Computed values

* Zn4Se5O3 (P-43m): MACE-MPA-0 (machine-learned potential) (remark: doubtful: the cell and its end members may not have kept one structure) enthalpy of mixing ΔH_mix from the Fm-3m end members ZnO2 and ZnSe2 129.6 meV atom⁻¹